r2SCAN meta-GGA predicts that As4Pd6Y in P-6m2, #187 has a nearest neighbours (Pd–As) of 2.44 Å and a nearest neighbours (Y–As) of 3.09 Å.
r2SCAN+rVV10 predicts that RbPb3Cl7 in C2/m has a nearest neighbours (Pb–Cl) of 2.84 Å and a nearest neighbours (Rb–Cl) of 3.19 Å.
r2SCAN+rVV10 gives C28H34CuN4O6 in P-1, #2 a nearest neighbours (N–Cu) of 1.97 Å.
r2SCAN+U gives NiO6PtSr2 in C2/m, #12 a nearest neighbours (Pt–O) of 1.95 Å, a nearest neighbours (Ni–O) of 2.02 Å and a nearest neighbours (Sr–O) of 2.49 Å.
r2SCAN meta-GGA gives BaIn2Pd2 in I4/mmm, #139 a nearest neighbours (Pd–In) of 2.69 Å and a nearest neighbours (Ba–Pd) of 3.59 Å.
r2SCAN+rVV10 gives Br4GeLiNa in Imma, #74 a nearest neighbours (Li–Br) of 2.49 Å, a nearest neighbours (Ge–Br) of 2.79 Å and a nearest neighbours (Na–Br) of 2.86 Å.
r2SCAN meta-GGA predicts that RuSn3Sr in I4mm, #107 has a nearest neighbours (Ru–Sn) of 2.53 Å and a nearest neighbours (Sr–Sn) of 3.50 Å.
r2SCAN+U gives GdNi2O4 in Fd-3m, #227 a nearest neighbours (Ni–O) of 2.04 Å and a nearest neighbours (Gd–O) of 2.15 Å.